1. Ge_3≡Ge• plus SH near the Ge(001) interface with HfO2, 0.6 Å into the Ge from interface 2, the lower (001) face of Ge against HfO2: HISS (remark: one site in one model; the site was built around H, so may be tight; a lower structure may be missing; the passivant also bonds to other atoms; includes a wider rearrangement of the stack; a nearby site is lower; a lower state of another sort isn't counted; its depth differs with its charge; not checked against measurements) binding energy (positive if bound) relative to a free SH radical (charge 0 before and after) 3.24 eV, binding energy (positive if bound) relative to a free SH radical (Fermi level at the VBM of Ge) 3.24 eV, binding energy (positive if bound) relative to a free SH radical (Fermi level at mid-gap of Ge) 3.03 eV, binding energy (positive if bound) relative to a free SH radical (Fermi level at the CBM of Ge) 2.56 eV